Calculated properties

1. monoclinic HfO2 (P21/c), point defect Re_Hf, total magnetization (μB): 0 for q = +3, 1 for q = +2: r2SCAN + one-dimensional multiphonon theory with HSE06 coupling (remark: the host also self-traps holes; the repulsion is overstated; such values missed their lab check badly, and real capture can be far faster) direct multiphonon capture cross-section at 300 K (hole capture at charge +2) 4.5e-23 cm²